Formula, Space group, Method, Result
Sb4AlNAs4, No. 82, rev-vdW-DF2, density of states within about 0.2 eV of the Fermi energy 0.178 states/eV per atom
PdGa2, No. 225, r2SCAN+SOC, density of states within about 0.2 eV of the Fermi energy 0.350 states/eV per atom; Fermi-surface average of v_F 11.58 10⁵ m/s